DFT results

Compound & Space group & Case & Method & Remark & Result \\
\hline
monoclinic HfO2 & P21/c & S on O's site next to S on O's site & DFT-HSE06 & the host may rearrange around S_O–S_O(+8); S_O–S_O(+8) may not be converged; a level of S_O–S_O may be missing & defect magnetic moment μ in the q = +8 state 0 μ_B \\
trigonal Ca(OH)2 & No. 164 & - & r2SCAN+rVV10 & - & layer exfoliation energy 29.3 meV Å⁻²; layer exfoliation energy (ΔE_exf) 65 meV atom⁻¹; monolayer ionization energy 5.23 eV; single-layer electron affinity 0.78 eV; single-layer thickness (outermost atoms, center to center) 4.18 Å \\
orthorhombic Nb3B3C & No. 63 & (010) slab, Nb termination above B and, on the other side, NbC termination above NbC & DFT-r2SCAN & - & surface energy averaged over both terminations 2.32 J m⁻²; isotropic part of the mean tensile surface stress 4.0 N/m \\
orthorhombic Ruddlesden–Popper La4Ni3O10 & No. 64 & (110) slab, a half layer of O termination above La, O, O, O, La, Ni, 2 O, LaO, Ni, LaO and 2 O & DFT-r2SCAN & - & work function Φ 4.18 eV \\